Computed values

Q: What does r²SCAN+rVV10 give for the tetragonal polymorph of ZrO2 (P42/nmc) with silicon replacing 6.25% of the host cations (polar-phase (001) in-plane lattice, ε∥ = 0%, this phase in its lowest-energy epitaxial orientation, single quasirandom Zr30Si2O64 supercell) (remark: the tetragonal cell is distorted, and is tetragonal only on average)?
A: The density is 5.860 g/cc and the effective polar phonon frequency is 243 cm^-1.

Q: What does r²SCAN+rVV10 give for wurtzite AlN with Ga on 8.33% of the cation sites (stress-free, one quasi-random Al44Ga4N48 cell)?
A: The density is 3.540 g/cc, the effective polar phonon frequency perpendicular to c is 669 cm^-1 and the effective polar phonon frequency parallel to c is 616 cm^-1.

Task: estimate the r²SCAN+rVV10 result for Zn-Ti co-doped wurtzite GaN with 8.33% Zn and 8.33% Ti on the cation sites (fully relaxed, single Ga40Zn4Ti4N48 SQS).
Answer: density 5.919 g/cc, effective polar phonon frequency perpendicular to c 542 cm^-1 and effective polar phonon frequency parallel to c 504 cm^-1

Q: What does r²SCAN+rVV10 give for P21/c Hf0.5Zr0.5O2 co-doped with 6.25% Ga and 6.25% Sc on the cation sublattice, charge-compensated by vacancies on 3.12% of O sites (fully relaxed, single Hf14Zr14Ga2Sc2O62 SQS)?
A: The density is 7.563 g/cc and the effective polar phonon frequency is 344 cm^-1.

Task: estimate the r²SCAN+rVV10 result for cation-codoped polar orthorhombic ZrO2 containing Y (3.12% of cation sites) and Nb (3.12% of cation sites) (fully relaxed, single Zr30YNbO64 SQS).
Answer: density 6.021 g/cc and effective polar phonon frequency 303 cm^-1

Task: estimate the r²SCAN+rVV10 result for Ba-doped monoclinic Hf0.5Zr0.5O2 (P21/c) with Ba on 3.12% of cation sites and charge-compensating vacancies on 1.56% of O sites (polar-phase (001) in-plane lattice, ε∥ = +3%, this phase in its lowest-energy epitaxial orientation, single quasirandom Zr16Hf15BaO63 supercell).
Answer: density 7.716 g/cc and effective polar phonon frequency 331 cm^-1

Task: estimate the r²SCAN+rVV10 result for Ge-doped m-Hf0.5Zr0.5O2 (space group P21/c), 3.12 cat.% Ge, with uncompensated O vacancies at 3.12% of O sites (fully relaxed, single Zr16Hf15GeO62 SQS).
Answer: density 7.775 g/cc and effective polar phonon frequency 347 cm^-1

Q: What does r²SCAN+rVV10 give for wurtzite AlN containing 16.7 at.% boron relative to total cations ((0001) layer biaxially strained by -2%, one Al40B8N48 quasirandom cell, no configurational averaging)?
A: The density is 3.424 g/cc, the effective polar phonon frequency perpendicular to c is 709 cm^-1 and the effective polar phonon frequency parallel to c is 536 cm^-1.

Q: What does r²SCAN+rVV10 give for polar orthorhombic ZrO2 (space group 29) with a cation-site Ge fraction of 6.25% ((111) layer biaxially strained by +1%, one Zr30Ge2O64 quasirandom cell, no configurational averaging)?
A: The density is 5.938 g/cc and the effective polar phonon frequency is 283 cm^-1.

Task: estimate the rev-vdW-DF2 result for solid In2(C6H9F3NO)2(Me)4 (C6H9F3NO has SMILES CC(C)(C)N=C([O-])C(F)(F)F) (P21/c molecular crystal, 2 f.u. per primitive unit cell, hypothetical packing using the Al analogue as template, disorder reduced to one ordered configuration).
Answer: density 1.793 g/cc and cell edge length parallel to the unique axis 15.262 Å

Task: estimate the r²SCAN+rVV10 result for polar orthorhombic ZrO2 (space group 29) with a cation-site Ti fraction of 18.8% (fully relaxed, single Zr26Ti6O64 SQS).
Answer: density 5.760 g/cc and effective polar phonon frequency 265 cm^-1

Task: estimate the r²SCAN+rVV10 result for monoclinic (P21/c) HfO2 with N on 3.12% of the anion sites and compensating vacancies on 1.56% of the O sites (stress-free, Hf32O61N2 cell).
Answer: density 10.143 g/cc and effective polar phonon frequency 348 cm^-1

Task: estimate the r²SCAN+rVV10 result for monoclinic (P21/c) Hf0.25Zr0.75O2 with Ge on 6.25% of the cation sites (stress-free, one quasi-random Zr23Hf7Ge2O64 cell).
Answer: density 6.750 g/cc and effective polar phonon frequency 345 cm^-1

Task: estimate the r²SCAN+rVV10 result for wurtzite AlN with Ca on 8.33% of the cation sites and Sn on 8.33% of the cation sites (stress-free, one quasi-random Al40Ca4Sn4N48 cell).
Answer: density 3.682 g/cc, effective polar phonon frequency perpendicular to c 616 cm^-1 and effective polar phonon frequency parallel to c 553 cm^-1

Task: estimate the rev-vdW-DF2 result for solid Al2(C6H14NO)2(Me)4 (C6H14NO has SMILES CNCC(C)(C)C[O-]) (molecular solid crystallizing in P21/c, primitive cell containing 2 formula units).
Answer: density 1.110 g/cc and cell edge length parallel to the unique axis 11.602 Å

Task: estimate the r²SCAN+rVV10 result for polar o-Hf0.5Zr0.5O2 with 6.25% of the cations replaced by Ca and 3.12% of the O sites left vacant as compensation ((001) layer biaxially strained by -2%, one Hf15Zr15Ca2O62 quasirandom cell, no configurational averaging).
Answer: density 8.060 g/cc and effective polar phonon frequency 313 cm^-1

Q: What does rev-vdW-DF2 give for solid Zn(C10H23B2N2)2 (C10H23B2N2 has SMILES CB1[C-](C)B(C)N(C(C)C)N1C(C)C) (disordered molecular crystal modeled as ordered, space group P-1, 3 formula units in the primitive cell)?
A: The density is 1.168 g/cc.

Q: What does r²SCAN+rVV10 give for monoclinic (P21/c) ZrO2 with La on 6.25% of the cation sites and compensating vacancies on 1.56% of the O sites, with the dopants filling adjacent cation planes in turn, normal to the polar phase's b axis (stress-free, Zr30La2O63 cell)?
A: The density is 5.880 g/cc and the effective polar phonon frequency is 332 cm^-1.

Task: estimate the rev-vdW-DF2 result for solid Al(CH2SiMe3)3 (CH2SiMe3 has SMILES C[Si](C)(C)[CH2-]) (molecular crystal, P-1 symmetry, primitive-cell Z = 2, hypothetical structure with the In analogue as template).
Answer: density 1.073 g/cc

Q: What does r²SCAN+rVV10 give for Sr-doped, O-deficient tetragonal Hf0.5Zr0.5O2 (P42/nmc) with Sr on 3.12% of cation sites and compensating vacancies on 1.56% of O sites (polar-phase (111) in-plane lattice, ε∥ = 0%, this phase in its lowest-energy epitaxial orientation, single quasirandom Zr16Hf15SrO63 supercell)?
A: The density is 8.093 g/cc and the effective polar phonon frequency is 182 cm^-1.

Q: What does PBEsol give for randomly distributed substitutional P on Al sites in aluminum in #225 (concentration of 5.8 per 100 host sites)?
A: The density is 2.80 g/cc and the volume dilatation referred to a perfect lattice of as many sites (uncertain by no less than 0.5 percentage points) is -0.5 %.

Q: What does r²SCAN+rVV10 give for polar o-Hf0.5Zr0.5O2 with 18.8% of the cations replaced by Sb and 4.69% of the O sites left vacant as compensation (fully relaxed, single Hf13Zr13Sb6O61 SQS)?
A: The density is 7.805 g/cc and the effective polar phonon frequency is 289 cm^-1.

Task: estimate the r²SCAN+rVV10 result for polar orthorhombic HfO2 whose cation sites are 12.5% Al and 6.25% Ti, with 3.12% of the O sites vacant to compensate (fully relaxed, single Hf26Al4Ti2O62 SQS) (remark: the polar phase is strongly distorted).
Answer: density 9.338 g/cc and effective polar phonon frequency 269 cm^-1

Task: estimate the PBEsol result for randomly distributed Al vacancies in IrAl in #221 (defect-to-lattice-site ratio 11.8:100, corresponding to 24% of the aluminum positions).
Answer: density 14.1 g/cc and volume dilatation referred to a perfect lattice of as many sites (uncertain by no less than 0.5 percentage points) -6.2 %

Q: What does r²SCAN+rVV10 give for Al:ZrO2 (polar Pca2_1, 12.5% cation substitution, adjacent cation planes ⊥ a filled in sequence, compensating vacancies on 3.12% of O sites) (variable-cell relaxation to zero stress, Zr28Al4O62 supercell) (remark: the polar phase is strongly distorted)?
A: The density is 5.705 g/cc and the effective polar phonon frequency is 254 cm^-1.

Q: What does PBEsol give for N atoms randomly occupying interstitial sites in copper dialuminide in #140 (concentration of 6.2 per 100 host sites)?
A: The density is 4.48 g/cc and the volume dilatation referred to a perfect lattice of as many sites (uncertain by no less than 0.5 percentage points) is 2.6 %.

Task: estimate the rev-vdW-DF2 result for solid Ga(C9H19N2)2Cl (C9H19N2 has SMILES CCC(=NC(C)C)[N-]C(C)C) (molecular crystal, C2/c symmetry, primitive-cell Z = 2, hypothetical structure with the Al analogue as template).
Answer: density 1.262 g/cc and cell edge length parallel to the unique axis 8.040 Å

Task: estimate the r²SCAN+rVV10 result for polar orthorhombic (Pca21) ZrO2 with Al on 6.25% of the cation sites and compensating vacancies on 1.56% of the O sites ((111) film at +2% biaxial strain, one quasi-random Zr30Al2O63 cell) (remark: the polar phase is strongly distorted).
Answer: density 5.763 g/cc and effective polar phonon frequency 273 cm^-1

Q: What does PBEsol give for randomly placed Ni vacancies in NiSi2 in Fm-3m (12.1 per 100 lattice sites, or 36% of the Ni sites)?
A: The density is 4.22 g/cc and the volume dilatation referred to a perfect lattice of as many sites (uncertain by no less than 0.5 percentage points) is -6.0 %.

Task: estimate the rev-vdW-DF2 result for solid Mo(iPr-amd)(C5Me5)(NtBu) (molecular lattice, space group P212121, primitive-cell Z = 4).
Answer: density 1.285 g/cc, smallest lattice constant 9.015 Å, second-largest lattice constant 14.758 Å and longest lattice parameter 17.238 Å

Q: What does r²SCAN+rVV10 give for Ca-doped monoclinic Hf0.5Zr0.5O2 (P21/c) with Ca on 3.12% of cation sites and charge-compensating vacancies on 1.56% of O sites (polar-phase (001) in-plane lattice, ε∥ = +3%, this phase in its lowest-energy epitaxial orientation, single quasirandom Zr16Hf15CaO63 supercell)?
A: The density is 7.605 g/cc and the effective polar phonon frequency is 337 cm^-1.

Task: estimate the r²SCAN+rVV10 result for monoclinic (P21/c) ZrO2 with Al on 6.25% of the cation sites, Ce on 3.12% of the cation sites and compensating vacancies on 1.56% of the O sites (stress-free, one quasi-random Zr29Al2CeO63 cell).
Answer: density 5.737 g/cc and effective polar phonon frequency 339 cm^-1